{"compound": "Ni₆Sn₇Bi", "space_group": "Pm, monoclinic", "system": "Pb-for-Sn substitution (Pb_{Sn}) (site 5 of 7), 1 out of 14", "method": "hybrid DFT (HSE06)", "density of states within about 0.4 eV of the Fermi energy [states/eV per atom]": 0.317}